Calculated properties

Calculations on cyclo[CH2CH2CH2CH2CH](ads) → cyclo[CH2CH2CH2CHCH](ads) + H(ads) over Si-terminated NbSi2 (10-12) with harmonic transition-state theory on r2SCAN+rVV10//rev-vdW-DF2 (remark: the same calculation in rev-vdW-DF2 missed its lab check on barriers) yield a log10 of the forward rate constant in s⁻¹ (200 °C) of 2.0, a log10 of the forward rate constant in s⁻¹ (300 °C) of 3.9, a log10 of the forward rate constant in s⁻¹ (400 °C) of 5.3 and a log10 of the backward rate constant in s⁻¹ (300 °C, per site at unit coverages) of 4.3.

Calculations on an O atom (in O2; bonded to O, and to C of the surface) of reacted O2 (turned into CH3O2 (with CH3 from the slab, on Si)) on amorphous SiO2 with 4.1 Si-CH3 per nm² (coverage 0.69 per nm²) with r2SCAN ΔSCF on r2SCAN+rVV10 geometries (remark: its lab check passed, but had no case like this; one small patch, and a learned potential made the glass; other products may be lower; less sure, as electrons probably drifted into a level that the hole pulls down) yield a core-level O 1s binding energy (from the vacuum level of the adsorbate-free surface, calibrated to one measured line) of 539.24 eV, a core-level O 1s binding-energy shift (relative to the substrate's own line) of 1.90 eV and a final-state (screening) part of the O 1s shift (relative to the substrate's own line) of -0.02 eV.

Calculations on an O atom (bonded to 2 Si at 1.61 to 1.63 Å with an angle of 143°; 4.8 Å from the defect's centre; 3.2 Å into the amorphous SiO2 from the interface at the Ga face (0001) of GaN) at an O vacancy (charge 0; 1.2 Å into the amorphous SiO2 from the interface at the Ga face (0001) of GaN) in a stack of polar-oriented GaN with SiO2 overlayers with HSE06 ΔSCF (remark: atoms' shifts narrowly missed their lab check; one small model of the interface) yield a core-level O 1s binding-energy shift (relative to the mean line inside the amorphous SiO2 without the defect) of -0.18 eV.

Calculations on HI adsorbed on hydroxylated m-ZrO2(-111), 4.5 bridging OH nm⁻² (coverage 0.75 per nm², reacted: split into I (on Zr) and H (on O), 1 I-H bond opened) with HSE06-D3//r2SCAN+rVV10 (remark: not checked against measurements; other products may be lower) yield a reactive adsorption energy from the gas (negative if exothermic) of -2.18 eV.

Calculations on F_O in the Ti3AlC(001)/a-HfO2/Ti3AlC(001) stack (interface #1, 8.6 Å from the electrode's outermost atomic layer, in amorphous HfO2, CN = 3 (Hf), 7.2×10¹³/cm²) with HSE06 (remark: one site in one model; includes a wider rearrangement of the stack; run without spin; not checked against measurements) yield a formation energy at the electrode's Fermi level (against F2 molecules and O2 molecules) of 0.38 eV.

Calculations on the reaction [C5H7O2]* + AlMe2(OiPr) → Me* + [C5H7O2]AlMe(OiPr)* (AlMe2(OiPr) = isopropoxodimethylaluminium) at a full inhibitor layer of acetylacetone (enol) (bound by Hacac → C5H7O2* + ½ H2; 2.7 per nm²) on clean (111) facet of Cu (surface cell area 1.48 nm², p = 10 Pa) with transition-state theory on r2SCAN+rVV10 (remark: not checked against measurements; from a constrained structure, not a true saddle; with estimated vibrations) yield a Arrhenius activation energy of the reaction from the adsorbed state (250 °C) of 0.19 eV, a log10 of the prefactor of the reaction from the adsorbed state in s⁻¹ (250 °C) of 13.1, a log10 of the rate constant of the reaction from the adsorbed state in s⁻¹ (250 °C) of 11.2 and a log10 of the reaction probability per collision (250 °C) of 0.0.

With RPBE ΔSCF on r2SCAN+rVV10 geometries, we obtain for an O atom (bonded to C, and to Ru of the surface) of intact adsorbed acetic acid on uncovered (0001) face of ruthenium (adsorption density 0.99 nm⁻²) (remark: not checked against measurements) a core-level O 1s binding-energy shift (relative to O bonded to C in gaseous AcOH, after adding the adsorbate-free surface's work function) of -1.07 eV.

With LAK on r2SCAN geometries, we obtain for an O atom (neighbours Zn at 1.94 Å (which has 4 O), Zn at 1.95 Å (4 O), In at 2.03 Å (5 O); 2.83 Å from the defect) at an O vacancy holding one H (charge -1; as H on metal; the missing O was bonded to 1 In, 1 Ga and 1 Zn; nearest metals Zn at 1.6 Å, Ga at 2.0 Å, In at 2.5 Å, Ga at 3.2 Å and Zn at 3.7 Å) in low-density non-crystalline InGaZnO4 (mass density 4.75 g/cm³) (remark: such values missed their lab check; a learned potential made the glass; metals trap two of the electrons, and in HSE06 such forms are almost never as stable as charge +1; the sign means little, as η is near 1) a quadrupole coupling C_Q of ¹⁷O of 3.71 MHz and a field-gradient asymmetry η of 0.91.

With rev-vdW-DF2, we obtain for Si-terminated IrSi(011) slab (axes b < a < c) carrying adsorbed IrCl(CO) (remark: some starts fell apart, so it may be short-lived) a shortest bond from adsorbate Ir to surface Si of 2.30 Å, a shortest bond from adsorbate Ir to surface Ir of 2.72 Å, a Ir-C bond length within the adsorbate of 1.86 Å, a C-O bond length within the adsorbate of 1.16 Å and a Ir-Cl bond length within the adsorbate of 2.36 Å.

Calculations on antisite Sc on the Si sublattice in ScSi (Cmcm, no. 63) with r2SCAN + defect scattering theory (remark: not checked against measurements) yield a residual resistivity in the dilute limit (averaged over directions) of 80.0 μΩ cm per at.%, a residual resistivity in the dilute limit (along a) of 142 μΩ cm per at.%, a residual resistivity in the dilute limit (along b) of 81.2 μΩ cm per at.% and a residual resistivity in the dilute limit (along c) of 16.4 μΩ cm per at.%.

Calculations on the intermediate in the aqueous cleavage of the Si-O bond of Si(OH)-O at a corner of the cage Si4O6, whose other corners bear H (a cluster model of SiO2) by acid hydrolysis with H3O⁺ (3 further explicit waters, etchant at 1 mol/L, associative path; at this point: adduct) with B3LYP-D4/C-PCM yield a Si-O distance (bond to the leaving group) of 1.708 Å.

With transition-state theory on ωB97M(2)//PBE0-D3(BJ), we obtain for the gas-phase reaction Ca(NEt2)2 → CaH(NEt2) + EtN=CHMe (remark: not checked against measurements; the saddle lies below the separated products) a log10 of the high-pressure rate constant in s⁻¹ (200 °C) of 2.8, a log10 of the high-pressure rate constant in s⁻¹ (300 °C) of 5.1 and a log10 of the high-pressure rate constant in s⁻¹ (400 °C) of 6.4.

With r2SCAN-D4//ωB97X-D3(BJ), we obtain for the gas-phase dissociative ionization e⁻ + PMe2(NEt2) → PMe2⁺ + NEt2 + 2 e⁻ (remark: not checked against measurements) a thermochemical threshold energy at 0 K of 10.60 eV.

Calculations on the decomposition of chemisorbed or physisorbed CH3CHC to surface-bound CH3CC and H on Al/Co-terminated CoAl(110) with RPBE//rev-vdW-DF2 yield an activation barrier from the adsorbed reactant of 0.79 eV.

With scalar-relativistic r2SCAN, we obtain for the Mn + Ru system (two neutral atoms in free space) (lowest-energy spin-unrestricted solution found) an expectation value of S² (0.6 Å apart) of 3.91, an expectation value of S² (0.7 Å apart) of 3.79, an expectation value of S² (0.8 Å apart) of 3.82, an expectation value of S² (0.9 Å apart) of 3.77, an expectation value of S² (1 Å apart) of 3.79 and an expectation value of S² (1.1 Å apart) of 3.86.

With ωB97M-V/SMD//B3LYP-D4, we obtain for the aqueous cleavage of the Si-O bond of Si(OH)3-OAs(OH)2 (a cluster model of arsenic-doped oxide) by HF with H3O⁺ (extra explicit H2O: 3, etchant: 1 mol/L, preassociated, mechanism: associative) (remark: this method missed its lab check) an electronic energy of the third intermediate relative to the separated reactants (adduct) of -62.7 kJ/mol, an electronic energy of the fourth transition state relative to the separated reactants (Si-O breaks) of -48.5 kJ/mol and an electronic energy of the product complex relative to the separated reactants of -79.6 kJ/mol.

Calculations on the asymmetric 43.2° grain boundary (5 -8 4)/(-10 -2 1) (Σ35) in fluorite AuAl2 with RPBE (remark: not checked against measurements) yield a grain boundary energy of 0.82 J/m².

With PBE0-D3(BJ)/SMD//B3LYP-D4, we obtain for the aqueous cleavage of the Si-Si bond of SiH(GeH3)(SiH3)-SiH3 (a cluster model of SiGe) by HF (3 further explicit waters, etchant at 1 mol/L, associative path) (remark: this method missed its lab check) a Gibbs energy of the reactant complex relative to the separated reactants (25 °C) of 28.8 kJ/mol, a Gibbs energy of the intermediate relative to the separated reactants (adduct, 25 °C) of 84.5 kJ/mol, a Gibbs energy of the second transition state relative to the separated reactants (Si-Si breaks and H transfer, 25 °C) of 127.0 kJ/mol and a Gibbs energy of the product complex relative to the separated reactants (25 °C) of -7.4 kJ/mol.

Calculations on one Rh atom on free-standing monolayer 1H-MoSe2 with O in place of one Se of the upper face (where it lands from below) with r2SCAN+rVV10 (remark: this method missed its lab check) yield a height above the sheet's mid-plane of -2.81 Å.

With r2SCAN+rVV10, we obtain for atomic Cl adsorbed on bare hexagonal La2O3(0001) (0.83/nm² coverage) a net Bader charge on the adsorbate of -0.78 e, a vacuum level shift on adsorption of 0.52 eV and a magnitude of the adsorbate's Hirshfeld spin moment of 0.03 μB.

With transition-state theory on r2SCAN+rVV10, we obtain for the reaction [C2H4S2]H* + HfCl4 → [C2H4S2]HfCl3* + HCl at a full inhibitor layer of 1,2-ethanedithiol (bound by ethanedithiol + NH2* → C2H5S2* + NH3; 3.4 per nm²) on amorphous Si3N4 surface with 4.3 NH2 nm⁻² and 4.3 NH nm⁻² (surface cell area 1.16 nm², p = 10 Pa) (remark: not checked against measurements; its edge-sharing tetrahedra may be unusually reactive; one patch of a glass that a learned potential made; the reference layer relaxed to a lower form; the slab has a lower form; with estimated vibrations) a log10 of the net rate per site in s⁻¹, ignoring competing reactions (150 °C) of -0.4, a log10 of the net rate per site in s⁻¹, ignoring competing reactions (250 °C) of 0.2 and a log10 of the net rate per site in s⁻¹, ignoring competing reactions (350 °C) of 0.1.

With a mean-field microkinetic model on RPBE//rev-vdW-DF2 (worse than guessing on published processes), we obtain for thermal ABC-type ALD of MoSi2 (A = MoBr4, B = Si2Cl6, C = H2) on Si-terminated tetragonal MoSi2(112) (doses: 10 Pa for 2 s then 100 Pa for 10 s then 100 Pa for 10 s, with 5 s purges) (remark: this model missed its lab check; growth from the precursor alone may be false; no growth of MoSi2; that may be false, as this functional puts deposition too far uphill; not yet steady) a net Mo growth per cycle (100 °C) of 0.00 atoms/nm² and a net Si growth per cycle (100 °C) of -0.0093 atoms/nm².

With ωB97M(2) with measured sublimation enthalpies and rev-vdW-DF2's formation energy of the solid, we obtain for the reaction Ni(CH2CHCH2)Cp(g) + 1.089 AlH(CH3)2(g) → NiAl(s) + 0.08929 AlCp(g) + 1.946 CpH(g) + 11/4 H2(g) (remark: the same calculation in ωB97M-V missed its lab check) a reaction enthalpy at 298 K of 0.54 eV.

With r2SCAN, we obtain for GaAs (F-43m, no. 216) (shear plane (111), shear direction [11-2], constant isotropic confining pressure 4 GPa, all other stresses relaxed, stress and strain zeroed after pressurization) a true shear stress (at 1.4% shear strain) of 0.56 GPa, a true shear stress (at 3.5% shear strain) of 1.32 GPa, a true shear stress (at 7% shear strain) of 2.47 GPa, a true shear stress (at 10.5% shear strain) of 3.45 GPa, a true shear stress (at 14% shear strain) of 4.27 GPa and a true shear stress (at 17.5% shear strain) of 4.92 GPa.

Calculations on the process e⁻ + InH3(NH3) → InH2(NH3)⁻ + H (DEA, gas phase, product anion as loosely associated fragments) with r2SCAN-D4//ωB97X-D3(BJ) (remark: not checked against measurements) yield a thermochemical threshold energy at 0 K of 2.10 eV.

With B2GP-PLYP-D3(BJ)//ωB97X-D3(BJ), we obtain for the gas-phase ion-pair formation e⁻ + AsH2(NH2) → AsH2⁺ + NH2⁻ + e⁻ (remark: not checked against measurements) a thermochemical threshold energy at 0 K of 11.36 eV.

With r2SCAN+rVV10, we obtain for the reaction MoOCl4 → MoOCl3* + Cl* at a full inhibitor layer of ethanol (bound by EtOH → C2H5O* + ½ H2; 6.7 per nm²) on pristine TiN(100) (A = 1.78 nm² per cell) a Bader charge of the reacting Ti atom at the transition state of 1.94 e, a Bader charge of the reacting Mo atom at the transition state of 2.13 e and a Bader charge of the reacting Cl atom at the transition state of -0.72 e.

Calculations on IrF6 adsorbed on Ir(111) with detailed balance with unit sticking on optB88-vdW//rev-vdW-DF2 (remark: the same calculation in rev-vdW-DF2 missed its lab check on binding energies) yield a log10 of the desorption rate constant in s⁻¹ (200 °C) of -10.2, a log10 of the desorption rate constant in s⁻¹ (300 °C) of -5.7 and a log10 of the desorption rate constant in s⁻¹ (400 °C) of -2.6.

With r2SCAN, we obtain for a Ga atom (with a share of the trapped electrons; neighbours O at 1.83, 1.87 and 1.90 Å; nearest metal Ga at 2.59 Å; 1.48 Å from the defect) at an O vacancy (charge 0; the missing O was bonded to 1 In and 2 Ga; nearest metals Ga at 1.5 Å, Ga at 1.5 Å, In at 2.3 Å, Ga at 2.7 Å and Ga at 3.5 Å) in amorphous In-Ga-Zn oxide (In:Ga:Zn = 2:3:1) (remark: such values missed their lab check; a learned potential made the glass) a quadrupole coupling C_Q of ⁷¹Ga of -5.4 MHz and a field-gradient asymmetry η of 0.73.

With LAK on r2SCAN geometries, we obtain for a Zn atom (bonded to 5 O; 3.69 Å from the defect) at interstitial H (charge -1; as H on metal; nearest metals Zn at 1.8 Å, In at 1.8 Å, In at 2.8 Å, Ga at 2.9 Å and In at 3.0 Å) in amorphous indium gallium zinc oxide with an atomic ratio of In:Ga:Zn = 4:1:1 (remark: such values missed their lab check; a learned potential made the glass; usually not the lowest form at this charge) a quadrupole coupling C_Q of ⁶⁷Zn of 33.8 MHz.

Calculations on tetragonal (P42/nmc) HfO2 with Ti on 12.5% of the cation sites (clamped to the polar phase's (111) plane at -2% biaxial strain, in its own lowest orientation, one quasi-random Hf28Ti4O64 cell) with PBEsol (remark: not checked against measurements; the tetragonal cell is distorted, and is tetragonal only on average) yield a shortest edge of the pseudocubic cell of 5.017 Å, a middle edge of the pseudocubic cell of 5.025 Å and a longest edge of the pseudocubic cell of 5.207 Å.

Calculations on Li on In's site in bixbyite In2O3 (Ia-3) (C2-symmetric In site, charge -2, no free-carrier scattering, 1e20 defects/cm³) with PBEsol (partly with r2SCAN force constants) + T-matrix and Boltzmann transport (remark: the same calculation in r2SCAN missed its lab check on dopants that give free carriers; the defect's scattering is probably a little low; the change in the bonds probably reaches beyond the atoms calculated; rough, as an atom is too loosely held to be harmonic) yield a lattice thermal conductivity at 300 K (with only the defect's force-constant change) of 8.57 W/(m K).